Simulation summary

Calculations on Pca2₁ ZrO2 with 3.12% Be on cation sites, compensated by vacancies on 1.56% of O sites (zero stress, one Zr31BeO63 special quasirandom structure (SQS)) with r2SCAN yield a mean static dielectric constant at fixed strain of 27.1, a long-axis (a) static dielectric constant, strain-clamped of 22.0, a static relative permittivity εr along the b axis at constant strain of 28.3 and a polar-axis (c) static dielectric constant, strain-clamped of 31.1.
Calculations on monoclinic (P21/c) ZrO2 with Ti on 12.5% of the cation sites (clamped to the polar phase's (001) plane at +2% biaxial strain, in its own lowest orientation, one quasi-random Zr28Ti4O64 cell) with r2SCAN+rVV10 (remark: not checked against measurements) yield a mean static dielectric constant at fixed strain of 22.1, a clamped static ε⊥ with the long axis and the twofold axis in-plane of 25.8, a one third of the trace of the optical dielectric tensor of 5.07, an ε_min^S (static, smallest principal value) of 17.4, a median principal value of the static relative permittivity tensor, constant strain of 22.8 and a maximum principal value of the clamped static dielectric tensor (constant strain) of 26.0.
With r2SCAN+rVV10 with PBEsol's Born charges and ε∞, we obtain for BaTiO3 (perovskite, 8 f.u. cell, 2 Ca in place of Ba) (single quasirandom supercell, lattice fixed at its zero-stress parameters, P4mm phase, a ≤ b ≤ c in pseudocubic notation, single-domain state at 0 K) (remark: this method missed its lab check; the perovskite cell's tilts and polarity may come from its cation order; a very soft mode makes the permittivity uncertain along one axis; the cell is polar, so this may be a frozen ferroelectric's response) a mean static relative permittivity of 590, a static dielectric constant ε0 in the a direction of 870, an εb(0) of 870 and an εc(0) of 26.7.
With PBEsol, we obtain for monoclinic P21/c HfO2 with uncompensated V_O on 3.12% of the O sites (epitaxially constrained to the polar phase's 0% biaxially strained (111) plane, in its own most stable orientation, Hf32O62 cell) (remark: not checked against measurements; the monoclinic phase is strongly distorted) a mean static dielectric constant at fixed strain of 24.4, an out-of-plane static dielectric constant at constant strain, long axis about 55° and twofold axis about 55° off the film normal, the normal lying in its acute angle of 20.8, a one third of the trace of the optical dielectric tensor of 5.45, an ε_min^S (static, smallest principal value) of 16.2, a median principal value of the static relative permittivity tensor, constant strain of 22.9 and a maximum principal value of the clamped static dielectric tensor (constant strain) of 34.2.
Calculations on a superlattice of alternating (111) layers of perovskite SrTiO3 and SrHfO3 (1/1 cation-plane sequence, zero-stress P21/c monodomain, pseudocubic convention a ≤ b ≤ c, fixed-strain response at 0 K) with PBEsol (remark: the same calculation in r2SCAN+rVV10 missed its lab check; omits the quantum motion that keeps real SrTiO3 non-polar) yield a mean static relative permittivity of 60.8, an out-of-plane static relative permittivity of 55.1, a static dielectric constant ε0 in the a direction of 60.9, an εb(0) of 60.8 and an εc(0) of 60.8.
Calculations on the tetragonal (P42/nmc) phase of ZrO2 doped with Yb on 18.8% of cation sites, with 4.69% of the O sites vacant for charge compensation (zero stress, one Zr26Yb6O61 special quasirandom structure (SQS)) with r2SCAN+rVV10 (remark: this method missed its lab check; nearer to cubic than to tetragonal) yield a mean static dielectric constant at fixed strain of 32.3, an ε_min^S (static, smallest principal value) of 29.8, a median principal value of the static relative permittivity tensor, constant strain of 31.8 and a maximum principal value of the clamped static dielectric tensor (constant strain) of 35.2.
Calculations on t-phase (P42/nmc) Hf0.5Zr0.5O2 with Y and Ce dopants on 12.5% and 6.25% of the cation sites and compensating vacancies on 3.12% of the O sublattice (zero stress, one Hf13Zr13Y4Ce2O62 special quasirandom structure (SQS)) with PBEsol (remark: the same calculation in r2SCAN+rVV10 missed its lab check; the tetragonal cell is distorted, and is tetragonal only on average; nearer to cubic than to tetragonal) yield a mean static dielectric constant at fixed strain of 29.2, an ε_min^S (static, smallest principal value) of 27.4, a median principal value of the static relative permittivity tensor, constant strain of 29.1 and a maximum principal value of the clamped static dielectric tensor (constant strain) of 31.2.
Calculations on Hf0.5Zr0.5O2 (monoclinic, P21/c) (coherent with the (001) plane of the polar phase at +1% biaxial strain, in its own most stable orientation, one SQS supercell (Hf16Zr16O64)) with r2SCAN+rVV10 (remark: not checked against measurements) yield a mean static dielectric constant at fixed strain of 19.2, an out-of-plane static permittivity at fixed strain, long axis along the film normal and twofold axis in plane of 15.8, a one third of the trace of the optical dielectric tensor of 4.77, an ε_min^S (static, smallest principal value) of 15.5, a median principal value of the static relative permittivity tensor, constant strain of 20.6 and a maximum principal value of the clamped static dielectric tensor (constant strain) of 21.5.
With r2SCAN+rVV10, we obtain for polar Pca2₁ HfO2 with cation-site Sc and anion-site F fractions of 12.5% and 6.25% respectively (zero stress, one Hf28Sc4O60F4 special quasirandom structure (SQS)) a mean static dielectric constant at fixed strain of 19.9, a long-axis (a) static dielectric constant, strain-clamped of 18.0, a static relative permittivity εr along the b axis at constant strain of 20.6 and a polar-axis (c) static dielectric constant, strain-clamped of 21.1.
Calculations on tetragonal (P42/nmc) HfO2 with Lu on 3.12% of the cation sites and Ta on 3.12% of the cation sites (stress-free, one quasi-random Hf30LuTaO64 cell) with HSE06 (remark: the same calculation in r2SCAN+rVV10 missed its lab check; the tetragonal cell is distorted, and is tetragonal only on average; the cell is held, and may deform if free; functionals disagree widely) yield a mean static dielectric constant at fixed strain of 32.0, an ε_min^S (static, smallest principal value) of 18.9, a median principal value of the static relative permittivity tensor, constant strain of 31.7 and a maximum principal value of the clamped static dielectric tensor (constant strain) of 45.4.
Calculations on lanthanum- and fluorine-doped TiO2 anatase (1 La in place of titanium and 1 F in place of oxygen in 8 formula units) (lowest-energy config. found, zero-stress cell, s.g. Cm, ideal-anatase axes a ≤ b, monodomain, const. strain, 0 K) with LDA (remark: the same calculation in r2SCAN+rVV10 missed its lab check; a very soft mode makes the permittivity uncertain along one axis; functionals give different space groups; the cell is polar, so this may be a frozen ferroelectric's response) yield a mean static relative permittivity of 46.0, a static dielectric constant ε0 in the a direction of 31.7, an εb(0) of 80.3 and an εc(0) of 26.0.
With r2SCAN+rVV10 with PBEsol's Born charges and ε∞, we obtain for an anatase cell of 16 TiO2 units in which aluminum replaces 2 of the titanium atoms and 1 oxygen atom is missing (single quasirandom P1 supercell at zero stress, a ≤ b along the ideal anatase axes, single-domain state at 0 K with strain held fixed) (remark: this method missed its lab check) a mean static relative permittivity of 34.7, a static dielectric constant ε0 in the a direction of 39.8, an εb(0) of 41.7 and an εc(0) of 22.5.
Calculations on polar orthorhombic (Pca21) ZrO2 with Al on 6.25% of the cation sites, Y on 6.25% of the cation sites and compensating vacancies on 3.12% of the O sites (stress-free, one quasi-random Zr28Al2Y2O62 cell) with r2SCAN+rVV10 (remark: a more distorted form of the stress-free polar phase is lower) yield a mean static dielectric constant at fixed strain of 25.1, a long-axis (a) static dielectric constant, strain-clamped of 19.9, a static relative permittivity εr along the b axis at constant strain of 26.9 and a polar-axis (c) static dielectric constant, strain-clamped of 28.6.
With r2SCAN+rVV10, we obtain for monoclinic P21/c Hf0.5Zr0.5O2 with uncompensated V_O on 4.69% of the O sites (zero stress, one Hf16Zr16O61 special quasirandom structure (SQS)) (remark: not checked against measurements) a mean static dielectric constant at fixed strain of 19.0, a one third of the trace of the optical dielectric tensor of 5.43, an ε_min^S (static, smallest principal value) of 15.6, a median principal value of the static relative permittivity tensor, constant strain of 19.6 and a maximum principal value of the clamped static dielectric tensor (constant strain) of 21.9.
Calculations on the tetragonal polymorph of ZrO2 (P42/nmc) with 3.12% of its cation sites taken by Ga and 3.12% by Ta (zero stress, one Zr30GaTaO64 special quasirandom structure (SQS)) with r2SCAN (remark: the same calculation in r2SCAN+rVV10 missed its lab check; linear only in small fields) yield a mean static dielectric constant at fixed strain of 70.6, an ε_min^S (static, smallest principal value) of 18.4, a median principal value of the static relative permittivity tensor, constant strain of 93.5 and a maximum principal value of the clamped static dielectric tensor (constant strain) of 100.1.
With HSE06, we obtain for the tetragonal (P42/nmc) phase of Hf0.5Zr0.5O2 doped with Bi on 18.8% of cation sites, with 4.69% of the O sites vacant for charge compensation (zero stress, one Hf13Zr13Bi6O61 special quasirandom structure (SQS)) (remark: the same calculation in r2SCAN+rVV10 missed its lab check; the tetragonal cell is distorted, and is tetragonal only on average) a mean static dielectric constant at fixed strain of 39.6, an ε_min^S (static, smallest principal value) of 33.0, a median principal value of the static relative permittivity tensor, constant strain of 38.1 and a maximum principal value of the clamped static dielectric tensor (constant strain) of 47.7.